Calculated properties

bare noncrystalline Al2O3, reaction Ru(dmbd)(CO)3 → Ru(dmbd)(CO)2* + CO (Ru(dmbd)(CO)3 = tricarbonyl(2,3-dimethylbutadiene)ruthenium), lateral cell area: 1.11 nm²; optB88-vdW//r²SCAN+rVV10 (remark: not checked against measurements; one patch of a glass that a learned potential made); ΔE, separated reactants → adsorbed products: -0.33 eV; reaction energy from the separated reactants to the separated products: 0.07 eV; product desorption energy: 0.41 eV
clean Cu(100) surface, reaction Hf(NMe2)4 → C8H23HfN4* + H* (by C-H scission; Hf(NMe2)4 = tetrakis(dimethylamido)hafnium) at a full inhibitor layer of aniline (bound by aniline → C6H6N* + ½ H2; 3.9 per nm²), lateral cell area: 1.01 nm²; optB88-vdW//r²SCAN+rVV10 (remark: not checked against measurements); apparent barrier (transition state vs. separated reactants): 0.77 eV; reaction barrier from the adsorbed state: 1.81 eV; ΔE, separated reactants → adsorbed products: 0.00 eV
wurtzite CoO(0001) with 5.7 bridging OH per nm² (a model of cobalt's native oxide), reaction MoO2Cl2 → MoO2Cl* + Cl* at a full inhibitor layer of aniline (bound by aniline + OH* → C6H6N* + H2O; 3.6 per nm²), 1.40 nm² cell, gas at 10 Pa; transition-state theory on r²SCAN+rVV10 (remark: not checked against measurements; a higher saddle may lie on the way; from a constrained structure, not a true saddle; the product can fall back, so it assumes a further step that takes 1 s; with estimated vibrations); log₁₀ of the net reaction rate per surface site (s⁻¹) at 250 °C, side reactions ignored: -0.8; log₁₀ of the net reaction rate per surface site (s⁻¹) at 400 °C, side reactions ignored: -0.5; log₁₀ of the net reaction rate per surface site (s⁻¹) at 550 °C, side reactions ignored: -2.1
clean TiN (100) facet, reaction [C3H7O]* + MoCl5 → Cl* + [C3H7O]MoCl4 at a full inhibitor layer of isopropanol (bound by iPrOH → C3H7O* + ½ H2; 5.0 per nm²), lateral cell area: 1.78 nm²; r²SCAN+rVV10 (remark: not checked against measurements; from a constrained structure, not a true saddle; the adsorbed precursor is ionized, so this holds only at about one per cell); reaction barrier from the adsorbed state: 2.61 eV
a-Si3N4 with 4.3 NH2/nm² and 4.3 NH/nm², reaction Ru(tmm)(CO)3 → Ru(tmm)(CO)2* + CO (Ru(tmm)(CO)3 = tricarbonyl(trimethylenemethane)ruthenium) at a full inhibitor layer of pinacolborane (bound by HBpin + H* → BC6H12O2* + H2; 1.7 per nm²), less one molecule per cell,, A = 1.16 nm², P = 10 Pa; transition-state theory on ωB97M-V//r²SCAN+rVV10 (remark: not checked against measurements; its edge-sharing tetrahedra may be unusually reactive; one patch of a glass that a learned potential made; the slab has a lower form; with estimated vibrations); k_B T² d ln k_des/dT for the gaseous product at 250 °C: 0.25 eV; log10 of the rate coefficient for desorption of the gaseous product in s⁻¹ at 250 °C: 11.8
methylated amorphous SiO2 (a model of SiOCH), with 2.8 Si-CH3 and 1.4 OH per nm², reaction O-H* + Al(iBu)3 → O-Al(iBu)2* + isobutane (Al(iBu)3 = triisobutylaluminium) at a full inhibitor layer of (dimethylamino)trimethylsilane (bound by SiMe3(NMe2) + H* → SiC3H9* + C2H7N; 0.7 per nm²), 1.45 nm² cell, gas at 10 Pa; transition-state theory on HSE06-D3(BJ)//r²SCAN+rVV10 (remark: not checked against measurements; one patch of a glass that a learned potential made; the slab may have a lower form; with estimated vibrations); Arrhenius activation energy of the reaction from the adsorbed state at 250 °C: 1.51 eV; decadic logarithm of the rate coefficient in s⁻¹ for reaction out of the adsorbed state at 250 °C: -2.9; log10 of the backward rate constant (s⁻¹) at 250 °C: -12.0; log10 of the rate coefficient for desorption of the gaseous product in s⁻¹ at 250 °C: 12.8; log10 of the reactive uptake coefficient at 250 °C: -14.0
non-crystalline HfO2 with 6.7 surface OH groups per square nanometer, reaction O-H* + ZnEt2 → O-ZnEt* + C2H6 (ZnEt2 = diethylzinc) at a full inhibitor layer of aniline (bound by aniline + OH* → C6H6N* + H2O; 4.2 per nm²), lateral cell area: 1.19 nm²; optB88-vdW//r²SCAN+rVV10 (remark: not checked against measurements; one patch of a glass that a learned potential made); apparent barrier (transition state vs. separated reactants): 0.69 eV; reaction barrier from the adsorbed state: 1.38 eV; ΔE_TS = E_TS(with inhibitor) − E_TS(without inhibitor), best site on each surface: 1.00 eV; ΔE, separated reactants → adsorbed products: -1.21 eV; reaction energy from the separated reactants to the separated products: -1.21 eV
clean Mo(110) surface, reaction MoO2Cl2 → MoO2Cl* + Cl* at a full inhibitor layer of benzenethiol (bound by PhSH → C6H5S* + ½ H2; 2.0 per nm²), A = 1.54 nm², P = 10 Pa; transition-state theory on optB88-vdW//r²SCAN+rVV10 (remark: not checked against measurements; the inhibitors move aside, over an unknown barrier; with estimated vibrations); log₁₀ of the net reaction rate per surface site (s⁻¹) at 250 °C, side reactions ignored: 4.2; log₁₀ of the net reaction rate per surface site (s⁻¹) at 400 °C, side reactions ignored: 4.1; log₁₀ of the net reaction rate per surface site (s⁻¹) at 550 °C, side reactions ignored: 2.4
bare Pt(111), reaction HfCp(NMe2)3 → Hf(NMe2)3* + C5H5* (HfCp(NMe2)3 = (cyclopentadienyl)tris(dimethylamido)hafnium), 1.07 nm² cell; optB88-vdW//r²SCAN+rVV10 (remark: r2SCAN+rVV10 missed its lab check on barriers; a lower path may exist; crowded by its periodic images; its electronic state is in doubt); reaction barrier from the adsorbed state: 1.12 eV; apparent barrier (transition state vs. separated reactants): -1.58 eV
bare C54-TiSi2(001), MoCl5 adsorbed on a full inhibitor layer of bis(dimethylamino)dimethylsilane (bound by SiMe2(NMe2)2 → SiC4H12N* + C2H6N*; 1.3 per nm²), 1.57 nm² cell; rev-vdW-DF2//r²SCAN+rVV10 (remark: not checked against measurements; includes a rearrangement of the surface; the inhibitors move aside, over an unknown barrier; the slab has a lower form); non-dissociative adsorption energy (negative if bound): -5.45 eV
bare W(110), reaction C8H18O3P* → C8H18O2P* + O* at a full inhibitor layer of octylphosphonic acid (bound by OctPO3H2 → PC8H18O3* + ½ H2; 5.4 per nm²), 1.48 nm² cell; transition-state theory on r²SCAN+rVV10 (remark: this method missed its lab check on layers' densities and losses; an unconfirmed saddle; the products may lie far above their lowest places; the saddle covers only part of the step; with estimated vibrations); log10 of the backward rate constant (s⁻¹) at 250 °C: 1.4
Si(110) at 1 ML H coverage (one H on every top-layer Si), reaction GeCl4 → GeCl3* + Cl* (opening one of the surface's Si-Si bonds), A = 1.25 nm², P = 10 Pa; transition-state theory on r²SCAN+rVV10 (remark: this method missed its lab check on sticking probabilities; a lower path may exist; a structure isn't fully relaxed; with estimated vibrations); log10 of the prefactor of the reaction from the adsorbed state in s⁻¹ at 250 °C: 12.1; decadic logarithm of the rate coefficient in s⁻¹ for reaction out of the adsorbed state at 250 °C: -17.0
amorphous MoO3 (OH coverage 4.1 nm⁻²) as native molybdenum oxide, functionalized via O-H* + MoO2Br2 → O-MoO2Br* + HBr, reaction MoO2Br* + H2 → MoHOBr(OH)*, lateral cell area: 1.46 nm²; optB88-vdW//r²SCAN+rVV10 (remark: not checked against measurements; one patch of a glass that a learned potential made; the precursor's own reaction is doubtful; the reference surface relaxed to a lower form); ΔE, separated reactants → adsorbed products: 0.46 eV
native-oxide model for ruthenium consisting of a disordered RuO2 layer on Ru(0001) with 3.8 OH per square nanometre, tetrakis(dimethylamido)molybdenum adsorbed, lateral cell area: 1.57 nm²; r²SCAN+rVV10 (remark: includes a change of the surface's moments; includes a rearrangement of the surface; one patch of a glass that a learned potential made); dipole moment change per cell upon adsorption (positive end outward = positive): 1.44 e Å; adsorption-induced change in work function, ΔW: -1.65 eV; ZPE correction to the adsorption energy: 0.16 eV; harmonic ΔS of adsorption at 250 °C and 1 bar: -265 J/(mol K)
monoclinic ZrO2(-111), hydroxylated (4.5 bridging OH per nm²), reaction [C2H5O]* + MoCl5 → Cl* + [C2H5O]MoCl4 at a full inhibitor layer of ethanol (bound by EtOH + OH* → C2H5O* + H2O; 4.5 per nm²), A = 1.33 nm², P = 10 Pa; transition-state theory on rev-vdW-DF2//r²SCAN+rVV10 (remark: not checked against measurements; from a constrained structure, not a true saddle; in the adsorbed product the ligand only bridges to the surface; the top may be a constrained point on the way into the layer; with estimated vibrations); log10 of the backward rate constant (s⁻¹) at 400 °C: 2.3
unpassivated (111)-oriented CoSi2 with a terminal Si-Co-Si trilayer, reaction HfCl4 → HfCl3* + Cl* at a full inhibitor layer of aniline (bound by aniline → C6H6N* + H*; 3.6 per nm²), less one molecule per cell,, lateral cell area: 1.10 nm²; r²SCAN+rVV10 (remark: not checked against measurements; an unconfirmed saddle); apparent barrier (transition state vs. separated reactants): -1.07 eV; reaction barrier from the adsorbed state: 0.24 eV; ΔE_TS = E_TS(with inhibitor) − E_TS(without inhibitor), best site on each surface: 0.02 eV
bare Ru(0001), inhibitor layer of octylphosphonic acid (bound by OctPO3H2 → PC8H18O3* + ½ H2), 1.57 nm² cell; r²SCAN+rVV10 (remark: this method missed its lab check on layers' densities and losses); ΔE_rxn per added molecule, 0 → 0.6 nm⁻²: -2.76 eV
bare Cu(111) versus bare amorphous HfO2, initial uptake of tetrakis(tert-butoxo)hafnium with no inhibitor, precursor at 10 Pa; transition-state theory on rev-vdW-DF2//r²SCAN+rVV10 (no better than guessing on published processes) (remark: this method missed its lab check on sticking probabilities; first steps on ideal surfaces, not a film's selectivity; one patch of a glass that a learned potential made; the limits are for a further step that takes 1 s or no time; this approach missed its lab check on selectivity; uptake on bare HfO2 may be too high); lower limit of log10 of the uptake rate on Cu(111) over that on bare HfO2 at 250 °C: -7.8; lower limit of log10 of the uptake rate on Cu(111) over that on bare HfO2 at 350 °C: -9.7; upper estimate of the decadic logarithm of the uptake-rate ratio of Cu(111) to unterminated HfO2 at 250 °C: -4.9; upper estimate of the decadic logarithm of the uptake-rate ratio of Cu(111) to unterminated HfO2 at 350 °C: -5.4
θ-TaN(0001) (full NH layer at the lattice positions of the next N), reaction N-H* + Hf(NMe2)4 → N-Hf(NMe2)3* + HNMe2 (Hf(NMe2)4 = tetrakis(dimethylamido)hafnium), lateral cell area: 0.89 nm²; rev-vdW-DF2//r²SCAN+rVV10 (remark: not checked against measurements; a structure isn't fully relaxed; its electronic state is in doubt; the gaseous product is hardly bound there); ΔE, separated reactants → adsorbed products: -0.57 eV
clean Co(0001) surface, reaction Ru(tmm)(CO)3 → Ru(tmm)(CO)2* + CO* (Ru(tmm)(CO)3 = tricarbonyl(trimethylenemethane)ruthenium) at a full inhibitor layer of butanal (bound by butanal → C4H7O* + ½ H2; 6.1 per nm²), A = 1.47 nm², P = 10 Pa; transition-state theory on optB88-vdW//r²SCAN+rVV10 (remark: not checked against measurements; from a constrained structure, not a true saddle; the final products' energy is unknown; the inhibitors move aside, over an unknown barrier; with estimated vibrations); log₁₀ of the net reaction rate per surface site (s⁻¹) at 150 °C, side reactions ignored: -68.4; log₁₀ of the net reaction rate per surface site (s⁻¹) at 250 °C, side reactions ignored: -55.5; log₁₀ of the net reaction rate per surface site (s⁻¹) at 350 °C, side reactions ignored: -46.8
amorphous TiO2 carrying chemisorbed O-Mo(PhEt)(PhEt·H)* (from Mo(PhEt)2 + O-H*, H added to one PhEt), 4.1 OH per nm², H2 adsorbed, A = 1.46 nm², P = 10 Pa; transition-state theory on HSE06-D3(BJ)//r²SCAN+rVV10 (remark: not checked against measurements; one patch of a glass that a learned potential made; the precursor's own reaction is doubtful); log10 of the equilibrium fractional coverage by the intact molecule at 250 °C, ignoring reactions: -6.8
non-crystalline InGaZnO4 with 6.9 surface OH groups per square nanometer, reaction Ru(PhEt)(Et-chd) → Ru(PhEt)* + Et-chd (Ru(PhEt)(Et-chd) = (1-ethyl-1,4-cyclohexadiene)(ethylbenzene)ruthenium), lateral cell area: 1.16 nm²; HSE06-D3(BJ)//r²SCAN+rVV10 (remark: r2SCAN+rVV10 missed its lab check on barriers; a lower path may exist; one patch of a glass that a learned potential made; the saddle may be that of another motion; the slab has a lower form); apparent barrier (transition state vs. separated reactants): 0.33 eV
H-terminated Si0.5Ge0.5(100)-(2×1) (one H per dimer atom), reaction Ge-H* + MoO2Cl2 → Ge-(MoO2Cl2·H)*, lateral cell area: 1.22 nm²; r²SCAN+rVV10 (remark: one random arrangement of the alloy); d_TS(H–Mo) of the bond formed in the reaction: 1.76 Å; d_TS(O–Ge) of the bond formed in the reaction: 2.05 Å; d_TS(Ge–H) of the bond cleaved in the reaction: 1.98 Å; lower limit of the transition-state imaginary frequency: 123 1/cm